Simulation summary

1. InGaZnO4 (amorphous, quench rate = 3 K/ps), O atom (bonded to 2 Ga and 1 Zn at 1.84 to 1.97 Å), pristine, quenched model 4: HSE06 on r2SCAN geometries (remark: such values missed their lab check; a learned potential made the glass) oxygen-17 quadrupolar coupling C_Q 5.61 MHz